Formula  Space group  System  Theory  Result
NbPd  -  (101) film, about 9 Å thick ({111} on the underlying cubic axes), with Ta for the outermost Nb  SCAN+rVV10  density of states N(E) averaged over approximately E_F ± 0.2 eV 0.868 states/eV per atom
Zr6Ga2Al  P-62m  (10-10) surface, 19.5 Å film  DFT (PBEsol)  WF 3.77 eV
tetragonal PtRhNiAl3  I4/mmm, tetragonal  -  DFT (PBEsol)  formation energy -0.90 eV atom⁻¹
trigonal HfZrCTe  P-3m1, trigonal  -  r2SCAN meta-GGA  density of states N(E) averaged over approximately E_F ± 0.4 eV 0.248 states/eV per atom
monoclinic Mg2PdAu6 (010)  C2/m, monoclinic  7.9 Å film  HSE06 hybrid DFT  theoretical electronic band gap 0.00 eV
rhombohedral BaPdAgZn  R3m, rhombohedral  -  r²SCAN+D3(BJ)-ATM  density of states N(E) averaged over approximately E_F ± 0.2 eV 0.374 states/eV per atom; average band velocity magnitude at E_F 5.962 10⁵ m/s
tetragonal ordered Hf0.8Zr0.2C  I4/m, tetragonal  -  DFT (PBEsol)  lowest q = 0 optical phonon frequency ν_opt (minus sign if imaginary) 163.4 1/cm
tetragonal ordered Ga0.8Al0.2Sb (100)  I-4m2, tetragonal  4.3 Å film  DFT (PBEsol)  ionisation energy 4.91 eV